Calculated properties

CaAg2TiS4 in I-42m by r²SCAN -> rigidity modulus 8.7 GPa, elastic modulus (E) 24.6 GPa, Poisson's coefficient ν 0.42, mass per unit volume 3.70 g cm⁻³, bulk modulus B 48.0 GPa, elastic anisotropy (universal index) 0.95